First-principles data

Compound	Method	Remark	log10 k_des (s⁻¹) at 200 °C	log10 k_des (s⁻¹) at 300 °C	log10 k_des (s⁻¹) at 400 °C
CH3NC(CH3)NCH2 adsorbed on the Ru(10-11) surface	detailed balance with unit sticking on rev-vdW-DF2	this method missed its lab check on binding energies	-21.3	-14.3	-9.4
Al(CH3)2Cl adsorbed on the Mo(111) surface	detailed balance with unit sticking on rev-vdW-DF2	this method missed its lab check on binding energies	-15.9	-9.9	-5.7